Calculated properties

Formula & Symmetry & System & Theory & Theoretical bandgap energy [eV] \\
\hline
BaPbZrHfO6 & I-4 & - & HSE06@PBE & 4.71 \\
Ga3B3N5As & P3m1 & at a pressure of 2 GPa & DFT (LDA) & 0.00 \\